With PBEsol, we obtain for trigonal ZnCdMg4O6 (space group No. 164) (ε_[0001] = -1.6%, uniaxial) a volume of 9.9 Å³ per atom.
Calculations on lonsdaleite-type Sn with PBEsol (remark: without LO-TO splitting) yield a highest zone-center phonon frequency of 188 cm⁻¹. Experimentally, Sn (β-Sn, I41/amd) has a highest zone-centre phonon of 126.6 cm⁻¹ (Γ5 mode, zero-pressure value of fit to pressure data, Raman spectroscopy).
Calculations on trigonal PtHfSSe3 (space group No. 156) with HSE06+D3(BJ) yield a calculated smallest direct gap of 1.712 eV.
With MACE-MPA-0 (machine-learned potential), we obtain for cubic ZnPtHfMg (space group No. 216) (+1.5% biaxial (001) strain at constant perpendicular cell length) (remark: without LO-TO splitting) a highest zone-center phonon frequency of 244 cm⁻¹.
Calculations on orthorhombic RuNb2 (space group No. 69) with HISS yield a volume of 16.3 Å³ per atom.
With PBEsol, we obtain for trigonal TiHfWO6 (space group No. 149) a volume of 11.0 Å³ per atom.
With LDA, we obtain for orthorhombic Pb3SeTe2 (space group No. 71) (+2% biaxial (001) strain at constant perpendicular cell length) an energy relative to the unstrained cell of 9.428 meV/atom and a mean in-plane stress, positive in tension of 2.293 GPa.
Calculations on orthorhombic VGaO4 (space group No. 63) with DD-r²SCANH yield a calculated band gap of 5.76 eV.
With PET-MAD-S 1.6 (machine-learned potential), we obtain for rhombohedral SnAg2Cl6 (space group No. 148) a shear modulus (Hill average) of 7.05 GPa, a Young's modulus (Hill average) of 17.85 GPa, an elastic constant C11 of 33.21 GPa, an elastic constant C12 of 16.73 GPa, an elastic constant C13 of 2.44 GPa and an elastic constant C33 of 17.11 GPa.
Calculations on orthorhombic VK2Br3F (space group No. 71) (lattice parameters set to K2VCl3F values) with PBEsol yield a density of states within about 0.2 eV of the Fermi level of 0.221 states/eV per atom, a spin polarisation near the Fermi level of 100 % and a largest spin moment on one atom of 2.248 μB.
With rVV10, we obtain for tetragonal PbO (space group No. 87) (under +1.2% shear between [100] and [001]) (remark: without LO-TO splitting) a highest zone-center phonon frequency of 475 cm⁻¹.
Calculations on Zr2Zn2GaAl (space group P-6m2) with optPBE-vdW yield a density of states within about 0.2 eV of the Fermi level of 0.393 states/eV per atom.